Computed values

Crystal, Symmetry, Case, Theory, Remark, Result
"amorphous mixed oxide of indium, gallium and zinc in the atomic proportions 4:2:3", -, "In atom (with a share of the trapped electrons; neighbours O at 2.24, 2.24, 2.26 and 2.32 Å; nearest metal Zn at 2.72 Å; 2.08 Å from the defect) at an O vacancy (charge 0; the missing O was bonded to 3 In and 1 Zn; nearest metals Zn at 1.8 Å, In at 2.1 Å, In at 2.6 Å, In at 2.7 Å and Ga at 3.1 Å)", r2SCAN ΔSCF, not checked against measurements; a learned potential made the glass, core-level In 3d binding-energy shift (relative to its element's mean in the defect-free film) -0.40 eV
bare Al2O3(0001) (α phase), -, "reaction CCTBA → CO* + C11H10Co2O5* (dissociative adsorption), 1.37 nm² cell", RPBE//r2SCAN+rVV10, not checked against measurements; a more strongly bound state lies off this path, adsorption energy before reaction (negative if bound) 0.05 eV
rhodium monosilicide, #62, Ni on the Rh site, RPBE, not checked against measurements, "formation energy relative to that of Ni's most stable site (extreme Rh-rich limit, where a native defect costs no energy) 1.22 eV; formation energy relative to that of Ni's most stable site (extreme Si-rich limit, where a native defect costs no energy) 0.00 eV; formation energy relative to that of Ni's most stable site (chemical potentials midway between their two extremes) 0.00 eV"
pristine Si0.5Ge0.5(100) with tilted dimers in a p(2×2) arrangement, -, "SiCl4 adsorbed, 1.22 nm² cell", r2SCAN+rVV10, one random arrangement of the alloy, "change in the cell's dipole moment on adsorption (positive if its positive end points outward) 0.14 e Å; zero-point correction to the adsorption energy 0.01 eV; harmonic entropy of adsorption (250 °C, 1 bar) -145 J/(mol K)"
N + Bi system (two neutral atoms in free space), -, "lowest electronic state found, relative to the separate atoms", scalar-relativistic CCSD(T), not checked against measurements, interaction energy (0.3 Å apart) 3732.7 eV; interaction energy (0.35 Å apart) 2527.8 eV; interaction energy (0.4 Å apart) 1779.7 eV; interaction energy (0.45 Å apart) 1290.2 eV; interaction energy (0.5 Å apart) 953.3 eV; interaction energy (0.6 Å apart) 539.4 eV
otherwise H-terminated Si(110), -, "band of the antisymmetric deformation of SiH3 bonded to Si (2 modes per cell) at the reacting site after the step Si2H6(g) → Si2H5* + H* (at two bonded surface atoms (bare Ge and bare Ge)), 1.3 nm² cell", rev-vdW-DF2, the product may have lower forms, harmonic wavenumber (intensity-weighted mean) 911 cm-1
elementary step CCHO* + * → CCO* + H* on Mo(111), -, -, rev-vdW-DF2, not checked against measurements, reaction energy (each species adsorbed separately) -0.27 eV
Fe + I system (two neutral atoms in free space), -, "lowest electronic state found, spin-unrestricted", scalar-relativistic r2SCAN, -, expectation value of S² (2.2 Å apart) 3.84